Relaxed structures from a DFT study of Ti on Ge's site at the 90° Shockley partial in Ge (Fd-3m)

They can include metastable forms and reference structures, such as a clean host or a free molecule. Learned potentials proposed many of the starting structures, and made any amorphous part.

The defect in the dipole's cell (Ge575Ti), relaxed in r2SCAN:
576
Lattice="19.6666 -19.7399 -0.006 21.9507 19.7399 -0.0039 0 0 16.0607" pbc="T T T"
Ge 24.104 -13.557 0.041
Ge 19.498 -12.737 0.041
Ge 26.372 -12.688 0.028
Ge 12.452 -10.281 0.036
Ge 19.467 -10.275 -0.007
Ge 14.791 -9.446 -0.001
Ge 10.128 -6.038 0.05
Ge 32.076 6.051 0.047
Ge 27.409 9.458 -0.003
Ge 29.746 10.292 0.033
Ge 15.837 12.7 0.032
Ge 22.71 12.746 0.039
Ge 18.104 13.569 0.042
Ge 25.022 13.566 0.049
Ge 21.937 -16.856 0.104
Ge 17.29 -16.019 0.095
Ge 17.185 -13.557 0.051
Ge 7.797 -6.944 0.056
Ge 10.117 -3.516 0.072
Ge 33.17 -3.017 0.109
Ge 5.274 -2.869 0.116
Ge 36.934 2.879 0.11
Ge 9.04 3.029 0.116
Ge 32.089 3.528 0.068
Ge 4.54 3.729 0.102
Ge 34.408 6.955 0.052
Ge 18.002 16.022 0.1
Ge 24.919 16.027 0.096
Ge 20.272 16.866 0.105
Ge 39.626 -0.413 0.198
Ge 2.584 0.422 0.206
Ge 4.939 -0.409 0.271
Ge 37.271 0.42 0.266
Ge 32.724 -0.639 0.544
Ge 9.486 0.651 0.549
Ge 30.347 -0.656 1.486
Ge 11.862 0.669 1.491
Ge 16.445 -0.405 1.758
Ge 23.4 -0.402 1.821
Ge 18.807 0.418 1.822
Ge 25.761 0.426 1.759
Ge 29.78 -10.224 1.931
Ge 32.089 -7.089 1.928
Ge 18.335 -6.983 1.947
Ge 25.23 -6.986 1.937
Ge 20.666 -6.159 1.938
Ge 27.53 -6.182 1.913
Ge 20.776 -3.697 1.896
Ge 27.589 -3.742 1.872
Ge 13.727 -3.625 1.895
Ge 29.902 -3.037 1.858
Ge 16.128 -2.852 1.883
Ge 23.109 -2.854 1.884
Ge 19.099 2.869 1.886
Ge 26.075 2.875 1.887
Ge 12.307 3.05 1.863
Ge 28.478 3.64 1.893
Ge 21.432 3.711 1.896
Ge 14.62 3.757 1.875
Ge 14.679 6.196 1.918
Ge 21.542 6.173 1.94
Ge 16.979 6.999 1.94
Ge 10.121 7.101 1.935
Ge 12.436 10.237 1.938
Ge 22.956 -12.729 2.042
Ge 15.968 -10.27 2.01
Ge 22.917 -10.273 1.995
Ge 18.298 -9.45 1.982
Ge 11.279 -9.42 2.04
Ge 25.21 -9.431 1.979
Ge 11.3 -6.909 2.044
Ge 34.36 -6.245 2.039
Ge 13.659 -6.11 1.956
Ge 28.544 6.124 1.956
Ge 7.85 6.257 2.047
Ge 30.903 6.921 2.042
Ge 23.872 6.999 1.95
Ge 17 9.444 1.983
Ge 30.913 9.431 2.039
Ge 23.905 9.464 1.996
Ge 19.291 10.286 1.995
Ge 26.234 10.281 2.01
Ge 19.252 12.741 2.043
Ge 18.481 -16.848 2.112
Ge 20.772 -16.018 2.102
Ge 13.67 -13.584 2.069
Ge 20.663 -13.56 2.057
Ge 15.996 -12.744 2.052
Ge 6.585 -6.145 2.07
Ge 34.299 -3.814 2.104
Ge 6.506 -3.67 2.11
Ge 36.521 -2.884 2.112
Ge 8.825 -2.767 2.12
Ge 33.383 2.778 2.115
Ge 5.688 2.897 2.12
Ge 35.702 3.68 2.103
Ge 7.91 3.825 2.111
Ge 26.211 12.754 2.051
Ge 21.545 13.571 2.054
Ge 21.436 16.027 2.104
Ge 23.728 16.855 2.111
Ge 1.47 -0.421 2.205
Ge 40.739 0.428 2.199
Ge 36.161 -0.432 2.297
Ge 6.049 0.444 2.301
Ge 8.429 -0.324 2.486
Ge 33.78 0.336 2.481
Ge 12.928 -0.309 3.573
Ge 29.281 0.322 3.569
Ge 26.881 -0.413 3.741
Ge 15.326 0.428 3.744
Ge 19.927 -0.414 3.836
Ge 22.281 0.431 3.835
Ge 28.637 -9.442 3.941
Ge 28.633 -7.023 3.924
Ge 30.948 -6.322 3.924
Ge 17.17 -6.139 3.935
Ge 24.117 -6.143 3.939
Ge 30.952 -3.92 3.89
Ge 17.278 -3.679 3.896
Ge 24.221 -3.684 3.896
Ge 19.643 -2.867 3.898
Ge 26.539 -2.859 3.871
Ge 12.558 -2.759 3.897
Ge 29.649 2.772 3.892
Ge 15.67 2.874 3.874
Ge 22.566 2.885 3.9
Ge 17.988 3.698 3.898
Ge 24.926 3.71 3.901
Ge 11.258 3.933 3.895
Ge 18.092 6.157 3.942
Ge 11.262 6.335 3.931
Ge 13.577 7.037 3.929
Ge 13.579 9.455 3.949
Ge 26.372 -12.689 4.043
Ge 12.441 -10.281 4.045
Ge 19.456 -10.266 3.991
Ge 26.35 -10.255 3.985
Ge 14.774 -9.444 4.001
Ge 21.773 -9.444 3.997
Ge 14.821 -6.958 3.967
Ge 21.806 -6.983 3.952
Ge 25.029 6.176 3.952
Ge 20.402 6.997 3.953
Ge 27.382 6.974 3.968
Ge 20.433 9.457 3.997
Ge 27.412 9.458 4.013
Ge 15.869 10.266 3.995
Ge 22.744 10.285 4.009
Ge 29.751 10.291 4.048
Ge 15.837 12.7 4.047
Ge 21.941 -16.866 4.111
Ge 17.29 -16.018 4.11
Ge 17.186 -13.556 4.066
Ge 24.104 -13.557 4.057
Ge 19.497 -12.733 4.058
Ge 7.798 -6.944 4.071
Ge 10.13 -6.039 4.065
Ge 10.118 -3.516 4.087
Ge 33.17 -3.017 4.124
Ge 5.275 -2.871 4.131
Ge 36.934 2.879 4.125
Ge 9.039 3.029 4.131
Ge 32.089 3.528 4.082
Ge 4.54 3.729 4.117
Ge 32.076 6.051 4.062
Ge 34.408 6.955 4.067
Ge 22.71 12.746 4.054
Ge 18.103 13.569 4.057
Ge 25.022 13.567 4.064
Ge 18.002 16.022 4.115
Ge 24.918 16.028 4.111
Ge 20.272 16.865 4.12
Ge 39.625 -0.413 4.212
Ge 2.587 0.415 4.218
Ge 4.941 -0.411 4.285
Ge 37.27 0.419 4.281
Ge 32.724 -0.639 4.559
Ge 9.486 0.651 4.564
Ge 30.348 -0.655 5.501
Ge 11.862 0.669 5.506
Ge 16.446 -0.41 5.776
Ge 23.401 -0.4 5.836
Ge 18.808 0.416 5.838
Ge 25.762 0.427 5.774
Ge 29.777 -10.225 5.949
Ge 32.088 -7.089 5.944
Ge 18.322 -6.96 5.942
Ge 27.533 -6.181 5.927
Ge 20.776 -3.695 5.91
Ge 27.59 -3.741 5.887
Ge 13.729 -3.626 5.912
Ge 29.903 -3.036 5.873
Ge 16.132 -2.859 5.905
Ge 23.11 -2.852 5.899
Ge 19.1 2.868 5.901
Ge 26.076 2.875 5.902
Ge 12.307 3.05 5.878
Ge 28.479 3.64 5.909
Ge 21.432 3.711 5.912
Ge 14.62 3.756 5.89
Ge 14.678 6.195 5.932
Ge 15.952 -10.263 6.008
Ge 22.936 -10.27 6.004
Ge 18.268 -9.417 5.962
Ge 25.225 -9.43 5.986
Ge 25.232 -6.984 5.95
Ge 20.664 -6.156 5.952
Ge 13.662 -6.112 5.973
Ge 28.545 6.125 5.971
Ge 21.542 6.173 5.955
Ge 16.979 6.999 5.955
Ge 23.872 6.999 5.966
Ge 10.12 7.101 5.95
Ge 17 9.444 5.998
Ge 23.906 9.464 6.011
Ge 12.433 10.236 5.954
Ge 19.29 10.286 6.01
Ge 26.236 10.281 6.025
Ge 18.479 -16.849 6.126
Ge 20.777 -16.037 6.109
Ge 13.673 -13.583 6.085
Ge 20.666 -13.584 6.065
Ge 15.999 -12.74 6.068
Ge 22.954 -12.73 6.059
Ge 11.285 -9.42 6.059
Ge 11.302 -6.91 6.06
Ge 34.359 -6.246 6.055
Ge 6.586 -6.145 6.085
Ge 34.298 -3.815 6.119
Ge 6.506 -3.671 6.125
Ge 36.52 -2.886 6.127
Ge 8.825 -2.767 6.135
Ge 33.382 2.779 6.13
Ge 5.688 2.895 6.135
Ge 35.701 3.68 6.118
Ge 7.909 3.825 6.126
Ge 7.85 6.257 6.062
Ge 30.904 6.922 6.057
Ge 30.917 9.432 6.057
Ge 19.252 12.742 6.058
Ge 26.211 12.754 6.066
Ge 21.545 13.571 6.069
Ge 21.437 16.027 6.119
Ge 23.728 16.856 6.127
Ge 1.471 -0.42 6.221
Ge 40.739 0.426 6.214
Ge 36.159 -0.435 6.311
Ge 6.049 0.443 6.317
Ge 8.43 -0.325 6.501
Ge 33.78 0.336 6.496
Ge 12.928 -0.31 7.589
Ge 29.284 0.325 7.585
Ge 26.885 -0.408 7.756
Ge 15.326 0.428 7.759
Ge 28.632 -7.024 7.94
Ge 30.947 -6.322 7.94
Ge 30.951 -3.92 7.906
Ge 17.282 -3.696 7.918
Ge 24.229 -3.67 7.911
Ge 19.643 -2.871 7.915
Ge 26.546 -2.852 7.887
Ge 12.558 -2.759 7.912
Ge 19.927 -0.417 7.852
Ge 22.28 0.43 7.851
Ge 29.651 2.774 7.908
Ge 15.669 2.874 7.889
Ge 22.566 2.885 7.915
Ge 17.988 3.698 7.913
Ge 24.926 3.709 7.917
Ge 11.257 3.933 7.911
Ge 11.262 6.334 7.946
Ge 13.577 7.036 7.944
Ti 19.458 -10.283 8.013
Ge 26.34 -10.255 8.006
Ge 14.794 -9.446 8.028
Ge 21.821 -9.409 8.007
Ge 28.63 -9.443 7.959
Ge 14.824 -6.962 7.985
Ge 21.829 -6.957 7.965
Ge 17.178 -6.163 7.965
Ge 24.135 -6.124 7.954
Ge 18.091 6.157 7.957
Ge 25.029 6.175 7.968
Ge 20.402 6.996 7.968
Ge 27.382 6.974 7.983
Ge 13.579 9.455 7.964
Ge 20.433 9.457 8.012
Ge 27.412 9.458 8.027
Ge 15.869 10.266 8.011
Ge 22.744 10.285 8.024
Ge 21.939 -16.861 8.133
Ge 17.279 -16.033 8.126
Ge 17.184 -13.574 8.082
Ge 24.105 -13.559 8.071
Ge 19.519 -12.805 8.092
Ge 26.371 -12.689 8.058
Ge 12.455 -10.279 8.066
Ge 7.798 -6.945 8.087
Ge 10.13 -6.04 8.08
Ge 10.119 -3.517 8.102
Ge 33.17 -3.017 8.14
Ge 5.275 -2.87 8.147
Ge 36.924 2.87 8.14
Ge 9.039 3.029 8.146
Ge 32.09 3.529 8.098
Ge 4.54 3.728 8.133
Ge 32.078 6.052 8.077
Ge 34.41 6.956 8.082
Ge 29.751 10.291 8.063
Ge 15.836 12.7 8.062
Ge 22.71 12.746 8.07
Ge 18.103 13.569 8.072
Ge 25.022 13.567 8.079
Ge 18.002 16.022 8.13
Ge 24.918 16.028 8.126
Ge 20.272 16.864 8.135
Ge 39.625 -0.415 8.228
Ge 2.586 0.419 8.235
Ge 4.941 -0.411 8.301
Ge 37.268 0.412 8.297
Ge 32.724 -0.639 8.574
Ge 9.486 0.651 8.579
Ge 30.347 -0.656 9.517
Ge 11.861 0.669 9.521
Ge 16.447 -0.411 9.791
Ge 25.762 0.427 9.789
Ge 27.532 -6.182 9.944
Ge 20.776 -3.697 9.927
Ge 27.59 -3.742 9.903
Ge 13.729 -3.627 9.928
Ge 29.903 -3.037 9.889
Ge 16.131 -2.859 9.919
Ge 23.109 -2.853 9.915
Ge 23.4 -0.401 9.852
Ge 18.808 0.416 9.853
Ge 19.099 2.868 9.916
Ge 26.076 2.875 9.918
Ge 12.307 3.05 9.893
Ge 28.479 3.64 9.924
Ge 21.432 3.711 9.927
Ge 14.62 3.756 9.905
Ge 14.678 6.195 9.947
Ge 22.932 -10.272 10.026
Ge 29.777 -10.224 9.964
Ge 25.223 -9.432 10.017
Ge 32.088 -7.089 9.959
Ge 18.329 -6.979 9.988
Ge 25.231 -6.986 9.968
Ge 20.666 -6.16 9.968
Ge 13.662 -6.112 9.987
Ge 28.545 6.125 9.986
Ge 21.542 6.173 9.97
Ge 16.979 6.999 9.97
Ge 23.873 6.999 9.981
Ge 10.12 7.101 9.966
Ge 17 9.444 10.013
Ge 23.906 9.464 10.026
Ge 12.433 10.237 9.969
Ge 19.29 10.286 10.025
Ge 26.236 10.281 10.04
Ge 18.478 -16.852 10.143
Ge 20.78 -16.05 10.147
Ge 13.671 -13.585 10.1
Ge 20.674 -13.602 10.103
Ge 15.997 -12.744 10.083
Ge 22.955 -12.733 10.071
Ge 15.947 -10.267 10.06
Ge 11.286 -9.42 10.075
Ge 18.267 -9.447 10.068
Ge 11.302 -6.91 10.076
Ge 34.359 -6.246 10.07
Ge 6.586 -6.146 10.1
Ge 34.298 -3.815 10.135
Ge 6.507 -3.671 10.14
Ge 36.52 -2.887 10.144
Ge 8.825 -2.767 10.15
Ge 33.382 2.778 10.146
Ge 35.7 3.679 10.134
Ge 7.909 3.825 10.142
Ge 7.85 6.257 10.077
Ge 30.904 6.922 10.072
Ge 30.917 9.432 10.072
Ge 19.252 12.742 10.073
Ge 26.211 12.754 10.081
Ge 21.545 13.571 10.084
Ge 21.437 16.028 10.134
Ge 23.728 16.857 10.142
Ge 1.471 -0.419 10.238
Ge 40.738 0.425 10.23
Ge 5.688 2.895 10.151
Ge 36.159 -0.435 10.33
Ge 6.049 0.443 10.332
Ge 8.43 -0.325 10.516
Ge 33.779 0.335 10.512
Ge 12.928 -0.309 11.604
Ge 29.28 0.322 11.6
Ge 26.881 -0.414 11.771
Ge 15.326 0.428 11.774
Ge 30.952 -3.92 11.922
Ge 17.28 -3.687 11.936
Ge 24.22 -3.685 11.926
Ge 19.643 -2.869 11.93
Ge 26.539 -2.859 11.902
Ge 12.558 -2.759 11.927
Ge 19.927 -0.415 11.867
Ge 22.281 0.431 11.866
Ge 29.649 2.772 11.923
Ge 15.67 2.874 11.904
Ge 22.565 2.885 11.93
Ge 17.988 3.698 11.928
Ge 24.926 3.709 11.932
Ge 11.257 3.933 11.925
Ge 26.349 -10.256 12.028
Ge 21.773 -9.445 12.023
Ge 28.636 -9.442 11.977
Ge 14.823 -6.96 12.001
Ge 21.806 -6.984 11.981
Ge 28.633 -7.023 11.956
Ge 30.948 -6.322 11.955
Ge 17.175 -6.151 11.988
Ge 24.116 -6.144 11.97
Ge 18.092 6.157 11.972
Ge 25.029 6.175 11.983
Ge 11.262 6.335 11.961
Ge 13.577 7.037 11.959
Ge 20.402 6.997 11.983
Ge 27.382 6.974 11.998
Ge 13.579 9.456 11.979
Ge 20.433 9.457 12.027
Ge 27.412 9.458 12.042
Ge 15.869 10.266 12.026
Ge 22.744 10.285 12.039
Ge 17.289 -16.02 12.142
Ge 17.186 -13.558 12.096
Ge 24.105 -13.558 12.085
Ge 19.499 -12.739 12.086
Ge 26.373 -12.69 12.075
Ge 12.44 -10.281 12.087
Ge 19.459 -10.273 12.057
Ge 14.773 -9.445 12.058
Ge 7.798 -6.944 12.102
Ge 10.13 -6.039 12.095
Ge 10.118 -3.516 12.118
Ge 32.088 3.528 12.114
Ge 4.54 3.727 12.149
Ge 32.076 6.05 12.093
Ge 34.407 6.954 12.098
Ge 29.751 10.291 12.078
Ge 15.837 12.7 12.078
Ge 22.71 12.746 12.085
Ge 18.103 13.569 12.088
Ge 25.022 13.567 12.094
Ge 18.002 16.021 12.146
Ge 24.918 16.028 12.141
Ge 21.944 -16.872 12.16
Ge 33.17 -3.017 12.155
Ge 5.275 -2.872 12.162
Ge 39.625 -0.414 12.244
Ge 36.933 2.878 12.156
Ge 9.039 3.029 12.161
Ge 20.272 16.864 12.151
Ge 4.943 -0.413 12.317
Ge 2.588 0.411 12.256
Ge 37.27 0.418 12.311
Ge 32.723 -0.639 12.59
Ge 9.486 0.652 12.595
Ge 30.347 -0.656 13.532
Ge 11.861 0.669 13.536
Ge 16.446 -0.408 13.807
Ge 25.761 0.425 13.804
Ge 20.776 -3.698 13.942
Ge 27.589 -3.743 13.918
Ge 13.728 -3.625 13.943
Ge 29.902 -3.037 13.904
Ge 16.13 -2.856 13.937
Ge 23.109 -2.855 13.93
Ge 23.4 -0.403 13.867
Ge 18.807 0.417 13.869
Ge 19.099 2.869 13.931
Ge 26.075 2.874 13.933
Ge 12.307 3.05 13.908
Ge 28.478 3.639 13.939
Ge 21.432 3.711 13.942
Ge 14.619 3.758 13.919
Ge 22.918 -10.274 14.037
Ge 29.78 -10.224 13.982
Ge 25.209 -9.432 14.025
Ge 32.089 -7.089 13.975
Ge 18.335 -6.986 13.994
Ge 25.23 -6.987 13.982
Ge 20.666 -6.16 13.984
Ge 27.53 -6.182 13.959
Ge 13.661 -6.111 14.004
Ge 28.544 6.124 14.001
Ge 14.678 6.196 13.962
Ge 21.542 6.173 13.985
Ge 16.979 6.999 13.985
Ge 23.872 6.999 13.996
Ge 10.121 7.101 13.981
Ge 17 9.444 14.028
Ge 23.905 9.464 14.041
Ge 12.436 10.237 13.986
Ge 19.291 10.286 14.04
Ge 20.773 -16.02 14.149
Ge 13.67 -13.585 14.115
Ge 20.664 -13.563 14.1
Ge 15.996 -12.745 14.098
Ge 22.956 -12.731 14.086
Ge 15.968 -10.271 14.058
Ge 18.298 -9.453 14.053
Ge 11.279 -9.42 14.094
Ge 11.301 -6.91 14.091
Ge 34.359 -6.245 14.085
Ge 6.585 -6.145 14.115
Ge 35.702 3.68 14.149
Ge 7.851 6.256 14.094
Ge 30.903 6.921 14.088
Ge 30.913 9.431 14.089
Ge 26.234 10.281 14.054
Ge 19.252 12.741 14.089
Ge 26.211 12.754 14.096
Ge 21.545 13.571 14.099
Ge 21.436 16.027 14.15
Ge 18.481 -16.849 14.157
Ge 34.299 -3.814 14.15
Ge 6.506 -3.671 14.156
Ge 36.521 -2.885 14.158
Ge 8.824 -2.767 14.165
Ge 40.74 0.427 14.244
Ge 33.383 2.778 14.161
Ge 5.689 2.896 14.167
Ge 7.91 3.825 14.158
Ge 23.727 16.854 14.159
Ge 1.47 -0.423 14.255
Ge 36.16 -0.433 14.343
Ge 6.05 0.444 14.348
Ge 8.43 -0.324 14.532
Ge 33.78 0.336 14.527
Ge 12.927 -0.308 15.618
Ge 29.28 0.322 15.615
Ge 26.881 -0.414 15.786
Ge 15.325 0.433 15.788
Ge 30.951 -3.92 15.936
Ge 17.282 -3.694 15.948
Ge 24.22 -3.685 15.941
Ge 19.643 -2.87 15.945
Ge 26.539 -2.86 15.917
Ge 12.556 -2.758 15.941
Ge 19.927 -0.416 15.882
Ge 22.281 0.43 15.881
Ge 29.649 2.772 15.938
Ge 15.669 2.877 15.919
Ge 22.565 2.885 15.945
Ge 17.988 3.699 15.943
Ge 24.925 3.709 15.947
Ge 11.258 3.933 15.941
Ge 26.34 -10.254 16.037
Ge 21.777 -9.445 16.04
Ge 28.63 -9.442 15.989
Ge 14.824 -6.961 16.015
Ge 21.806 -6.984 15.997
Ge 28.632 -7.024 15.971
Ge 30.947 -6.322 15.97
Ge 17.178 -6.161 15.995
Ge 24.117 -6.145 15.985
Ge 18.092 6.158 15.987
Ge 25.028 6.175 15.998
Ge 11.262 6.334 15.977
Ge 13.578 7.036 15.975
Ge 20.402 6.997 15.998
Ge 27.382 6.974 16.014
Ge 13.582 9.455 15.994
Ge 20.433 9.457 16.042
Ge 15.871 10.266 16.041
Ge 22.744 10.284 16.054
